Simulation summary

compound & case & theory & remark & change in oxygen K-edge X-ray absorption onset energy from that of the same atom without the defect [eV] & shift in the center of gravity of the O K-edge absorption relative to the same atom without the defect [eV] \\
\hline
InGaZnO4 (amorphous) & O atom (neighbours Zn at 2.02 Å (which has 4 O), In at 2.11 Å (5 O), In at 2.12 Å (5 O), In at 2.27 Å (5 O); 2.54 Å from the defect) at an O vacancy (charge +2; the missing O was bonded to 3 In; nearest metals In at 2.1 Å, In at 2.2 Å, In at 2.2 Å, Zn at 3.0 Å and In at 3.2 Å) & r²SCAN with a full core hole & such values missed their lab check; a learned potential made the glass & -0.39 & -0.35 \\